Simulation summary

crystal  symmetry  system  theory  remark  result
the gas-phase dissociative ionization e⁻ + 4-MeOC6H4NH2 → C7H7O (SMILES COc1cc[c]cc1) + NH2⁺ + 2 e⁻  -  parent molecule: 4-methoxyaniline  CCSD(T)//ωB97X-D3(BJ)  -  thermochemical threshold at 0 K 15.50 eV
bond-breaking step that turns adsorbed HfHF into adsorbed HfF plus hydrogen adatom on Hf/N-terminated HfN(100)  -  -  r²SCAN+rVV10//rev-vdW-DF2  the same calculation in rev-vdW-DF2 missed its lab check  intrinsic activation energy of the surface step, from the adsorbed reactant 1.31 eV
wurtzite BeO  P63mc  Li_Be–V_O complex, charge -1, atom: O with 3 Be at 1.58 Å and 1 Li at 1.83 Å, 1.8 Å from the defect  r²SCAN ΔSCF  such values missed their lab check  ΔBE(O 1s) vs. defect-free bulk -1.52 eV; initial-state contribution to the O 1s core-level shift relative to the perfect crystal -1.58 eV; screening contribution to the O 1s binding-energy shift with respect to the pristine crystal 0.06 eV
P21/c Hf0.75Zr0.25O2 with 6.25% of the cations replaced by Ba, charge-balanced by O vacancies at 3.12% site concentration  -  σ = 0, single SQS configuration, Hf23Zr7Ba2O62  DFT-PBEsol  -  mean static dielectric constant at fixed strain 19.4; smallest principal static relative permittivity, strain-clamped 16.2; middle principal static relative permittivity at fixed strain 20.9; largest principal static ε_r at constant strain 21.1
reduced-density amorphous InGaZnO4 (ρ = 4.75 g cm⁻³)  -  In atom (neighbours O at 2.00, 2.06, 2.12 and 2.13 Å; nearest metal In at 3.20 Å; 2.42 Å from the defect) at an O vacancy holding one H (charge 0; as H on metal; the missing O was bonded to 3 In; nearest metals In at 2.2 Å, In at 2.3 Å, In at 2.4 Å, Zn at 3.2 Å and In at 3.7 Å)  HSE06 on r²SCAN geometries  not checked against measurements; a learned potential made the glass; it may ionize in a larger cell; this method's Ga and In couplings were 30 to 70% too small in two measured radicals; the isotropic part lacks core polarization; this form is never the stable one in HSE06  isotropic hyperfine parameter a for In-115 -73.0 MHz; principal hyperfine parameter A_ii of ¹¹⁵In (smallest in magnitude) -65.0 MHz; principal ¹¹⁵In hyperfine coupling constant of intermediate magnitude -74.0 MHz; largest-magnitude principal value of the ¹¹⁵In hyperfine tensor -82.0 MHz
bare hexagonal La2O3(0001)  -  ordered monolayer of the amine C8H19N (R-NH2 → RNH2*, R = octyl), 2.99 molecules per nm², 2 per cell  r²SCAN+rVV10 on rev-vdW-DF2 geometries  not checked against measurements  per-molecule reaction energy ΔE_r (from the uncoated surface and gaseous reactant, ΔE_r < 0 favorable) -1.32 eV
low quartz (SiO2)  -  Al_Si–C_Si complex, most favourable atomic arrangement for each defect charge  DFT-r2SCAN  not checked against measurements  relaxation volume for q = -1, E_F at the VBM -15.0 Å³; relaxation volume in charge state -1 with the Fermi level at the conduction band minimum -29.9 Å³; dE_f/dε_∥ ((001) biaxial strain, tension positive, charge state -1, E_F = E_VBM) 51 meV/%; strain sensitivity of the defect formation energy under [100] uniaxial tensile stress, signed minimum over orientations (q = -1, Fermi level at VBM) -15 meV/%; maximum strain derivative of the defect formation energy over orientations, uniaxial tension along [100], charge state -1, Fermi level at the VBM 52 meV/%
Cu  Fm-3m  solute Mg on the (111) surface, unreconstructed, with the B step (close-packed, with a triangular microfacet), on the vicinal (332) surface with terraces 11.7 Å wide, one Mg per 7.6 Å of step, with Mg in place of a top-layer Cu atom in the terrace's middle  DFT-PBEsol  -  perpendicular distance d_⊥ above the bulk-terminated terrace 0.50 Å; closest Mg-Cu contact 2.61 Å
AgScP2Se6 (monolayer, CuInP2S6-type)  -  relaxed from a polar start, dipole up  HSE06 on r²SCAN+rVV10 geometries  not checked against measurements; it has no polar well  valence band maximum relative to the vacuum above (at M) -6.311 eV; vacuum-aligned CBM at K (top-side vacuum reference) -3.743 eV
periclase (MgO)  -  Al_Mg–V_Mg complex, charge +1, spin 1, about C2v symmetry, nucleus: Mg with 6 O at 2.05 to 2.14 Å, 2.14 Å from the atom with the most spin, mean of 4 alike  PBEsol on HSE06 geometries  the isotropic part lacks core polarization  ²⁵Mg Fermi contact term a_iso 0.97 MHz; ²⁵Mg axial hyperfine parameter b (A∥ = a + 2b) -0.05 MHz
aqueous cleavage of the Si-O bond of Si(OSiH3)3-OH (a cluster model of SiO2) by OH⁻ with N(CH3)4⁺  -  associative mechanism, 3 additional explicit waters, preformed etchant complex at 1 mol/L  LC-ωPBE-D3(BJ)/SMD//B3LYP-D4  this method missed its lab check  reactant-complex free energy at 25 °C, referenced to the free reactants -24.7 kJ mol⁻¹; G_rel of the Si–O bond-forming, H-transfer transition state TS1 (25 °C, zero at separated reactants) 43.2 kJ mol⁻¹; Gibbs free energy change for forming the intermediate adduct from the separated reactants at 25 °C -7.2 kJ mol⁻¹; free-energy change from the separated reactants to the second transition state (Si–O bond scission accompanied by hydrogen transfer) at 25 °C 41.5 kJ mol⁻¹; free energy of the product complex with respect to the isolated reactants at 25 °C -24.9 kJ mol⁻¹
otherwise clean Si(001)-2×1  -  reaction CH3* + H* → CH4(g) (recombinative desorption) at facing atoms of two dimer rows (Si-CH3 and Ge-H), cell area 2.36 nm²  RPBE//r²SCAN+rVV10  r2SCAN+rVV10 missed its lab check on barriers; a bare dimer is flat rather than buckled in some state; a spin crossing wasn't calculated; a structure isn't fully relaxed  transition-state energy relative to the adsorbed products 1.17 eV
zinc-blende GaAs  F-43m  Ga_As–N_As complex, charge 0, Cs symmetry, local vibrational mode: the 2nd highest of 3  DFT-r2SCAN  the ground state's spin is unsure; a nearby empty level may soften the modes too much; another spin is lower in r2SCAN  isotopic shift in harmonic frequency on replacing the defect's ¹⁴N with ¹⁵N -14.4 cm⁻¹
WC  P-6m2  WC-type, uniaxial strain perpendicular to (0001), lateral lattice parameters fixed  DFT-r2SCAN  past the first instability in r2SCAN  ΔV/V_0 at 33% tensile strain 33.0 %
the gas-phase silylation RuOF4 + SiH2Cl2 → RuO(SiHCl2)F3 + HF  -  -  transition-state theory with Eckart tunneling on PW6B95-D3(BJ)//ωB97X-D3(BJ)  not checked against measurements  log₁₀[k_∞(100 °C)/(cm³ molec⁻¹ s⁻¹)] -31.9; log₁₀[k_∞(200 °C)/(cm³ molec⁻¹ s⁻¹)] -28.3; log₁₀[k_∞(300 °C)/(cm³ molec⁻¹ s⁻¹)] -25.9; log₁₀[k_∞(400 °C)/(cm³ molec⁻¹ s⁻¹)] -24.2
α-Al2O3  R-3c  F_O–F_O complex, charge +1, spin 1/2, about C2 symmetry, nucleus: Al with 4 O at 1.80 to 1.99 Å, with the most spin, mean of 2 alike  DFT-HSE06  this charge is never the stable one; the isotropic part lacks core polarization  ²⁷Al Fermi contact coupling A_iso 610 MHz; ²⁷Al anisotropic hyperfine constant b (A∥ = a + 2b) 24.4 MHz
amorphous oxide of In and Ga in the atomic ratio 1:5  -  Ga atom (bonded to 5 O; 3.25 Å from the defect) at interstitial H (charge -1; as H on metal; nearest metals Ga at 1.6 Å, In at 2.3 Å, Ga at 3.0 Å, In at 3.1 Å and Ga at 3.2 Å)  LAK on r²SCAN geometries  such values missed their lab check; a learned potential made the glass; usually not the lowest form at this charge; the sign means little, as η is near 1  ⁷¹Ga quadrupole coupling C_Q (eQV_zz/h) -7.9 MHz
amorphous SrTiO3  -  reaction Sr-O + NH3 → Sr-NH2 + H-O of one molecule with one Sr-O bond, at one 2.41 Å bond picked for a low transition state, with the attacked Sr bonded to 7 O, and the leaving O to 2 Ti and 1 Sr at angles of 106° and 159° to the bond  transition-state theory on r²SCAN+rVV10  not checked against measurements; a learned potential made the glass; other bonds change too; the search is unsure in glasses with a metal; includes the molecule's move from another atom, where it may react more easily; rough, as the saddle's unstable mode wasn't resolved; the attacked bond doesn't fully break; no tunnelling or back reaction  log₁₀ k (k in s⁻¹, from the reactant complex, 400 °C) 7.9; log₁₀ k (k in s⁻¹, from the reactant complex, 900 °C) 10.1
the reaction MoO2F2* + Al* → MoO2F* + AlF* on Mo(110) precovered with 14.3 Al per nm²  -  1.12 nm² cell  rev-vdW-DF2  this method missed its lab check on clean surfaces' barriers; an adsorbed state may be short-lived; it may split as it lands; the path may rise further; only an estimate, as no saddle converged; further bonds break past the saddle  E_a relative to separately adsorbed reactants 0.73 eV
a-InGaZnO (In:Ga:Zn = 1:1:2)  -  Zn atom (bonded to 4 O; 3.91 Å from the defect) at an O vacancy holding two H (charge +2; as one H on metal and a hydroxyl; the missing O was bonded to 2 In and 2 Zn; nearest metals Zn at 1.9 Å, In at 2.2 Å, In at 2.5 Å, Zn at 2.6 Å and Ga at 3.3 Å)  LAK on r²SCAN geometries  such values missed their lab check; a learned potential made the glass  ⁶⁷Zn quadrupole coupling constant (C_Q) 14.6 MHz
monoclinic HfO2(-111) hydroxylated to 2.3 bridged and 2.3 terminal OH groups/nm²  -  O atom (in C3NiO3; bonded to C; one of 3 alike) of the adsorbed product of the step Ni(CO)4 → Ni(CO)3* + CO, surface concentration Γ = 0.76 nm⁻²  r²SCAN ΔSCF on r²SCAN+rVV10 geometries  its lab check passed, but had no case like this; the product may have lower forms  initial-state contribution to the substrate-referenced oxygen 1s binding-energy shift 2.50 eV
distorted form of the adsorbate-free c-TaN(100) surface  -  surface Ta atom (bonded to 5 N, and to As of the adsorbate; 0.6 Å below the adsorbate-free surface's top heavy atom) beside intact adsorbed AsH3, surface concentration Γ = 0.65 nm⁻²  r²SCAN+rVV10  the thin slab distorts; the surface is metastable, as it has a lower form; at best metastable, as a reacted form is lower  shortest Ta–N bond length 2.20 Å; longest Ta–N bond 2.31 Å; Ta–As bond length to the adsorbate 2.71 Å
clean (101)-oriented anatase-type TiO2 surface  -  intact adsorbed ZrCl4, surface concentration Γ = 0.86 nm⁻²  r²SCAN on r²SCAN+rVV10 geometries  -  vacuum-level shift upon adsorption (vs. the adsorbate-free surface) 0.88 eV
P42/nmc tetragonal Hf0.5Zr0.5O2:(La,F), La on 12.5% of cation sites, F on 6.25% of anion sites  -  σ = 0, single SQS configuration, Hf14Zr14La4O60F4  DFT-HSE06  not checked against measurements; the tetragonal cell is distorted, and is tetragonal only on average  computed VBM–CBM gap (counting any defect levels) 5.74 eV